r²SCAN + Boltzmann transport with a constant mean free path gives LuPt2Si [Pnma, no. 62] (r2SCAN-relaxed structure, c < b < a) (remark: this method missed its lab check) a Hall carrier concentration nH at 295 K (from the magnitude of the mean RH) of 1.72 ×10²² cm⁻³ and a 295 K Hall mobility per nm of MFP of 1.63 cm²/(V s).
LAK + Boltzmann transport with a constant mean free path predicts that YOsB4 [Pbam, no. 55] (r2SCAN-relaxed structure, c < a < b) (remark: the same calculation in r2SCAN missed its lab check) has a Hall carrier concentration nH at 295 K (from the magnitude of the mean RH) of 0.700 ×10²² cm⁻³ and a 295 K Hall mobility per nm of MFP of 2.93 cm²/(V s).
r²SCAN + Boltzmann transport with a constant mean free path gives HfNiGa [P-62m, no. 189] (geometry optimized at the r²SCAN level) (remark: this method missed its lab check; may not be converged; so anisotropic that a polycrystal's value can lie far from the mean; numerically unsure, as it hardly conducts in one direction) a Hall carrier concentration nH at 295 K (from the magnitude of the mean RH) of 0.329 ×10²² cm⁻³.
HSE06 + Boltzmann transport with a constant mean free path predicts that LuCd3 [Cmcm] (r2SCAN structure, axes c < a < b) (remark: the same calculation in r2SCAN missed its lab check; the mean Hall coefficient's sign depends on the scattering that is assumed) has a Hall carrier concentration nH at 295 K (from the magnitude of the mean RH) of 46.4 ×10²² cm⁻³ and a 295 K Hall mobility per nm of MFP of 0.0860 cm²/(V s).